reaction Ir(CH3C(O)CC(CH3)O)(acac)2* → Ir(acac)2* + CH3C(O)CC(CH3)O* on Ir(111), acac: acetylacetonate | r2SCAN+rVV10//rev-vdW-DF2 (remark: this method puts whole depositions too far uphill) | reaction energy (each species adsorbed separately) -0.49 eV
bare TiN(100), reaction [C4H9S]* + MoOF4 → F* + [C4H9S]MoOF3* at a full inhibitor layer of butanethiol (bound by BuSH → C4H9S* + ½ H2; 5.6 per nm²), 1.78 nm² cell | r2SCAN+rVV10 (remark: not checked against measurements; in the adsorbed product the ligand only bridges to the surface; other bonds change too; the reference layer relaxed to a lower form) | reaction energy (from the separated reactants to the adsorbed products) -1.72 eV
elementary step SiHOC(CH$_3$)(CHC(CH$_3$)(O))(ads) → acac(ads) + SiH(ads) on the Ru(10$\bar{1}$1) surface, acac: acetylacetonate | rev-vdW-DF2 (remark: not checked against measurements) | reaction energy (each species adsorbed separately) -0.98 eV
a-SiOCN (11 at.% H, Si$_{40}$O$_{40}$N$_{18}$C$_{10}$H$_{14}$ supercell), reaction Si-N + H2O → Si-OH + H-N of one molecule with one Si-N bond, at one 1.73 Å bond picked for a low transition state, with the attacked Si bonded to 2 O, 1 N and 1 C, and the leaving N to 3 Si at angles of 107° and 135° to the bond | PBE0-D3(BJ) on r2SCAN+rVV10 geometries (remark: the same calculation in r2SCAN+rVV10 missed its lab check on reaction energies; the glass is a bond-switching model; the attacked bond doesn't fully break) | reaction energy (from the free gas and the empty glass, negative if favourable) 0.24 eV
disordered RuO2 layer on Ru(0001), with 3.8 OH per nm² (a model of ruthenium's native oxide), reaction O-H* + HfCl4 → O-HfCl3* + HCl at a full inhibitor layer of (dimethylamino)trimethylsilane (bound by SiMe3(NMe2) + H* → SiC3H9* + C2H7N; 2.5 per nm²), 1.57 nm² cell | optB88-vdW//r2SCAN+rVV10 (remark: not checked against measurements; its electronic state is in doubt; one patch of a glass that a learned potential made; other bonds change too; the inhibitors move aside, over an unknown barrier) | reaction energy (from the separated reactants to the separated products) -0.87 eV
*SiCl$_2$CH$_2$CHCH$_2$ → *CH$_2$CHCH$_2$ + *SiCl$_2$ on the Si-terminated (111) facet of CoSi$_2$ | r2SCAN+rVV10//rev-vdW-DF2 (remark: not checked against measurements) | reaction energy (each species adsorbed separately) 0.16 eV
amorphous silicon nitride with 20 at.% incorporated H (SiN:H, simulated as Si$_{44}$N$_{62}$H$_{26}$), reaction Si-N + NH3 → Si-NH2 + H-N of one molecule with one Si-N bond, at one 1.75 Å bond picked as typical, with the attacked Si bonded to 4 N, and the leaving N to 3 Si at angles of 116° and 125° to the bond | r2SCAN on r2SCAN+rVV10 geometries (remark: the same calculation in r2SCAN+rVV10 missed its lab check on reaction energies; the glass is a bond-switching model; the attacked bond doesn't fully break) | reaction energy (from the free gas and the empty glass, negative if favourable) 2.23 eV
MoOCl$_4$* + SiH$_3$* → MoOCl$_3$* + SiH$_3$Cl* step on the (110) surface of Mo$_5$Si$_3$ with Si termination | r2SCAN+rVV10//rev-vdW-DF2 (remark: this method puts whole depositions too far uphill; a bond is so stretched that an adsorbate may be little more than its pieces) | reaction energy (each species adsorbed separately) -0.37 eV
H transfer from adsorbed SiH$_3$Cl to the Si/Ti-terminated C54-TiSi$_2$(131) surface (unit cell with a < b < c) to give SiH$_2$Cl* and H* | rev-vdW-DF2 (remark: not checked against measurements) | reaction energy (each species adsorbed separately) -0.27 eV
Cl-covered Si(001)-(2×1) with rebonded SB step edges, apart from the reacting sites, reaction Br* + H* → HBr(g) (recombinative desorption) at two neighbouring rebonded atoms at a step's foot (Si-Br and Si-H), 4.73 nm² cell | HSE06-D3(BJ)//r2SCAN+rVV10 (remark: not checked against measurements) | reaction energy (to the separated products) 3.25 eV | reaction energy (to the adsorbed products, before desorption) 2.81 eV | desorption energy of the gaseous product 0.44 eV
amorphous HfO$_2$ film surface with an areal OH density of 6.7/nm², reaction [C6H5S]* + HfCl4 → Cl* + [C6H5S]HfCl3 at a full inhibitor layer of benzenethiol (bound by PhSH + OH* → C6H5S* + H2O; 4.2 per nm²), less one molecule per cell,, 1.19 nm² cell | rev-vdW-DF2//r2SCAN+rVV10 (remark: not checked against measurements; in the adsorbed product the ligand only bridges to the surface; one patch of a glass that a learned potential made) | reaction energy (from the separated reactants to the adsorbed products) -0.78 eV
amorphous SiO$_2$ film surface with an areal OH density of 4.1/nm², reaction O-H* + AlEt3 → O-AlEt2* + C2H6 (AlEt3 = triethylaluminium), 1.45 nm² cell | HSE06-D3(BJ)//r2SCAN+rVV10 (remark: not checked against measurements; one patch of a glass that a learned potential made; the slab has a lower form) | reaction energy (from the separated reactants to the adsorbed products) -2.98 eV | reaction energy (from the separated reactants to the separated products) -2.71 eV | desorption energy of the gaseous product 0.27 eV
decomposition of surface-bound SiH$_3$OH to surface-bound SiH$_2$OH and hydrogen adatom on Mo(111) | RPBE//rev-vdW-DF2 (remark: not checked against measurements) | reaction energy (each species adsorbed separately) -1.46 eV
elementary step RhO(CH$_2$CHCHCH$_2$)* + * → RhO* + CH$_2$CHCHCH$_2$* on Rh(111) | optB88-vdW//rev-vdW-DF2 (remark: this method puts whole depositions too far uphill) | reaction energy (each species adsorbed separately) 0.25 eV
HfSiO$_4$ glass, reaction Hf-O + H2 → Hf-H + H-O of one molecule with one Hf-O bond, at one 2.06 Å bond picked as typical, with the attacked Hf bonded to 6 O, and the leaving O to 3 Hf at angles of 111° and 115° to the bond | PBE0-D3(BJ) on r2SCAN+rVV10 geometries (remark: the same calculation in r2SCAN+rVV10 missed its lab check on reaction energies; a learned potential made the glass; other bonds change too; the search is unsure in glasses with a metal; the attacked bond doesn't fully break) | reaction energy (from the free gas and the empty glass, negative if favourable) 1.14 eV
*RuCl(CO)$_2$ → *Ru(CO)$_2$ + *Cl on RuAl(100) (Al-terminated) | optB88-vdW//rev-vdW-DF2 (remark: this method puts whole depositions too far uphill) | reaction energy (each species adsorbed separately) -0.38 eV